Simulation summary

formula & symmetry & method & minimum direct energy gap less the fundamental gap with the dielectric-dependent hybrid DD-r²SCANH [eV] \\
\hline
tetragonal Ga$_2$MgN$_4$Sn & I$\bar{4}$2m & DD-r2SCANH with spin-orbit coupling & 0.00 \\
tetragonal ordered AlSb$_{0.5}$As$_{0.5}$ & I$\bar{4}$2d & DD-r2SCANH with spin-orbit coupling & 0.00 \\
Cu2TiSe3 & C2/m & DD-r2SCANH with spin-orbit coupling & 0.15 \\
Sr2GeSe4 & Ama2 & DD-r2SCANH with spin-orbit coupling & 0.06 \\